Calculated properties

| Formula | Space group | Functional | Net magnetic moment [μB/atom] |
|---|---|---|---|
| ScNbBO | Cmcm | PBE | 0.00 |
| LaCu4Fe3O12 | Im-3 | r2SCAN+U | 0.00 |